{"compound": "amorphous HfO₂ initially with 6.7 OH per nm², after 6.7 per nm² of the OH were replaced with Br", "system": "recoil ejection of HfBr3 from the surface, outward-normal kick to the whole HfBr₃ group incl. shared ligands, 2 Hf-O and 1 Br-Hf bonds to the surface, Hf 2.07 Å below the highest atom, 1.19 nm² cell, 0 K, one trajectory, 10.58 eV recoil, departing fragment = kicked atoms plus ligands that stayed on them, minus any that broke away", "method": "r²SCAN molecular dynamics", "remark": "a learned potential made the glass", "restoring force on the departing fragment at 236.04 fs [eV/Å]": 1.81, "restoring force on the departing fragment at 281.03 fs [eV/Å]": -0.08}
{"compound": "α-cristobalite SiO2(101) with 4.9 Si-H per nm²", "system": "recoil ejection of Si from the surface, kick along the outward normal to the Si atom, which has 4 Si-O bonds to the surface and lies 2.36 Å below the highest atom, 1.63 nm² cell at 0 K, one trajectory after a recoil of 30.41 eV, the departing fragment being the kicked atoms with any ligands that hung on them, less any that have broken away", "method": "r²SCAN molecular dynamics", "restoring force on the departing fragment at 3.82 fs [eV/Å]": 13.36, "restoring force on the departing fragment at 8.07 fs [eV/Å]": 4.55, "restoring force on the departing fragment at 11.82 fs [eV/Å]": 6.81, "restoring force on the departing fragment at 16.7 fs [eV/Å]": 7.55, "restoring force on the departing fragment at 22.28 fs [eV/Å]": 6.67, "restoring force on the departing fragment at 28.88 fs [eV/Å]": 6.20}